Compound & Case & Functional & Remark & Result \\
\hline
a 3-atom Pd cluster on monolayer 1T-SnS2 & lowest flat-lying form & r2SCAN+rVV10 & - & shortest intracluster Pd–Pd distance 2.73 Å; minimum distance to surface S atoms 2.38 Å; Q_Bader of the cluster 0.24 e; net spin magnetisation of the cluster by Hirshfeld partitioning 0.0 μ_B; E_adh, frozen free-cluster reference (positive = bound) 6.16 eV \\
Pd cluster with 3 atoms on Ir(111) & lowest in energy among the flat-lying isomers & r2SCAN+rVV10 & - & shortest intracluster Pd–Pd distance 2.78 Å; minimum distance to surface Ir atoms 2.63 Å; Q_Bader of the cluster 0.03 e; net spin magnetisation of the cluster by Hirshfeld partitioning 0.0 μ_B; E_adh, frozen free-cluster reference (positive = bound) 9.04 eV \\
3-atom palladium cluster adsorbed on θ-TaN(0001) whose next N sites are all filled by NH & energetically best mounded or standing shape & PBEsol & an idealized termination & shortest intracluster Pd–Pd distance 2.46 Å; minimum distance to surface H atoms 2.11 Å; Q_Bader of the cluster -0.19 e; net spin magnetisation of the cluster by Hirshfeld partitioning 0.0 μ_B; E_adh, frozen free-cluster reference (positive = bound) 1.77 eV \\